Calculations on an O atom (bonded to 2 In and 2 Zn; 3.13 Å from the defect) at an O vacancy holding one H (charge -1; as H on metal; the missing O was bonded to 3 In and 1 Zn; nearest metals Zn at 1.7 Å, In at 2.0 Å, In at 2.3 Å, In at 2.3 Å and Zn at 3.0 Å) in amorphous-phase InGaZnO$_4$ with HSE06 on r²SCAN geometries (remark: such values missed their lab check; a learned potential made the glass; it may ionize in a larger cell; metals trap two of the electrons, and in HSE06 such forms are almost never as stable as charge +1) yield an electric quadrupole coupling constant C_Q of the O-17 nucleus of -3.19 MHz.